DFT results

According to r²SCAN, MoAl₂InO₆ (P-3m1) has a formation enthalpy of -2.50 eV/atom.

According to r²SCAN, LaYMgO4 (Pnma) has a formation enthalpy of -3.48 eV/atom.

According to r²SCAN, Ba2Mg3O5 (Immm) has a calculated direct gap Eg^dir of 3.19 eV.

According to r²SCAN, the CaLiAs(001) surface (Pnma) has a γ_surf of 0.88 J/m².